Simulation summary

Crystal & System & Method & Co–Cl interatomic distance (central atom to ligand) [Å] & d(Co–O) [Å] & Cl–Co–Cl angle [°] & Smallest Cl–Co–O valence angle [°] & Largest Cl–Co–O bond angle [°] \\
\hline
gaseous CoCl2(thf) & name: dichloro(tetrahydrofuran)cobalt & ωB97X-D3(BJ) & 2.159 & 2.022 & 152 & 103 & 105 \\